DFT results

Formula, Space group, Case, Functional, Remark, Result
zincite (zinc(II) oxide), -, "Ag–F defect pair (Ag_Zn–F_O), charge +1, spin 1/2, about Cs symmetry, nucleus: Zn with 4 O at 1.95 to 1.99 Å, 3.06 Å from the atom with the most spin, mean of 2 alike", PBEsol on HSE06 geometries, the isotropic part lacks core polarization, isotropic part of the zinc-67 hyperfine coupling -4.98 MHz; ⁶⁷Zn anisotropic hyperfine constant b (A∥ = a + 2b) 1.32 MHz
"MFM capacitor at V = 0 (film: Pca21 Hf₀.₅Zr₀.₅O₂ (001), both electrodes: TiN (111) with N termination)", -, "8 cation planes thick, ordered alloy, rock-salt TiN strained to fit the film, abrupt single-domain model, polarization counted from cubic fluorite, with 1 O added for each outermost cation at its top interface", PBEsol on r2SCAN+rVV10 geometries, "not checked against measurements; an electrode reconstructed; sensitive to spin; such voltages were far off in lab checks, mostly with the wrong sign", built-in potential at zero displacement field (top minus bottom electron barrier) -0.19 V
wurtzite gallium(III) nitride, P6₃mc, "Ga-site Ru, charge -1, spin 2, about Cs symmetry, nucleus: Ga with 4 N at 1.90 to 1.96 Å, 3.24 Å from the atom with the most spin, mean of 2 alike", HSE, the ground state is unsure; the isotropic part lacks core polarization, principal value of A(⁶⁹Ga) closest to zero 2.37 MHz; gallium-69 hyperfine parameter along the principal axis of second-strongest coupling 3.61 MHz; ⁶⁹Ga principal hyperfine coupling constant (largest in magnitude) 4.43 MHz
boundary diffusion of Ag in hcp Ru along the (101̄2)[12̄10] symmetric tilt boundary, -, -, RPBE, the same calculation in r2SCAN missed its lab check, energy penalty for substitutional occupancy by Ag relative to its most stable state there 0.00 eV; E(Ag_Ru + V_Ru pair) − E(most stable Ag state there) 0.98 eV